Formula  Symmetry  Case  Functional  Remark  Result  measured
Sc4Te3S4  C2/m, monoclinic  -  M06-HF  -  calculated band gap 6.51 eV  -
FeCo2Pd5  Cmmm, orthorhombic  -  SevenNet-0 (machine-learned potential)  without LO-TO splitting  maximum zone-center phonon frequency (no LO-TO splitting) 192 1/cm  -
Rh8Ge  I4/mmm  +3% biaxial strain in the (110) plane, other dimensions held  r2SCAN  doubtful  strain energy E_s 38.46 meV atom⁻¹  -
Fe5Ga  P4/mmm, tetragonal  constrained to the Fe5Si lattice  r2SCAN+rVV10  -  calculated band gap 0.00 eV  -
Ag3NbO4  I-42m, tetragonal  -  MACE-MPA-0+D3(BJ) (machine-learned potential)  -  formation energy -1.14 eV/atom  -
Rh4CuZnGa2  P4/mmm, tetragonal  P4/mmm-ordered, unlike-pair fraction 33%  PBEsol  -  mean atomic volume 13.2 Å³/atom  -
CaPbZn2O2S2  P3m1, trigonal  constrained to the SrPbZn2O2S2 lattice  r2SCAN+rVV10  -  calculated band gap 2.63 eV  -
WGeO4  P4/mmm, tetragonal  -  PBEsol  -  mean atomic volume 9.6 Å³/atom  -
MgBeZn2Se4  Ama2, orthorhombic  -  MACE-MPA-0 (machine-learned potential)  -  mean atomic volume 22.8 Å³/atom  -
TaNbRu2Co2  Imm2, orthorhombic  -  LDA  doubtful: it includes the strain energy of another functional's geometry  formation energy -0.14 eV/atom  -
Hf2Ge  I4/mcm, tetragonal  under uniaxial strain of +1.5% in the [001] direction  r2SCAN+SOC  doubtful  density of states within about 0.2 eV of the Fermi energy 0.363 states/eV per atom  -
Ca5B3O9F  Cm, monoclinic  under +6.75% shear between [100] and [010]  PBEsol  -  E_onset (α = 10 μm⁻¹) 6.151 eV; reflectance (589 nm) 7.990 %; refractive index at 589 nm 1.788; k at 589 nm 0.000; refractive index at 193 nm 2.377; k at 193 nm 0.271  -
In2O3  C2/m  at 5 GPa  HSE06  -  calculated band gap 2.22 eV  In2O3 (cubic, Ia-3) at ambient pressure: band gap 2.8 eV
Au2InBi  Pmmm  -  HSE06  -  calculated band gap 0.00 eV  -
Hf4ZrIr5  P4/mmm  -  PET-OMat-S (machine-learned potential)  -  lowest Γ-point phonon frequency excluding acoustic modes (imaginary reported as negative) 28.93 1/cm  -
RuPt4Ni3Si4  Pm, monoclinic  -  vdW-DF-C09  doubtful: it includes the strain energy of another functional's geometry  formation energy -0.63 eV/atom  -